Calculated properties

Calculations on Lu/AlSb(110) with r2SCAN with HSE06 band edges (remark: this method failed a lab check: a barrier's change between two contacts on one III–V crystal; this method failed a lab check: a barrier's change between two nitrides or other such compounds on Si or Ge) yield a barrier height Φ_Bn of 0.667 eV and a barrier height Φ_Bp of 0.904 eV.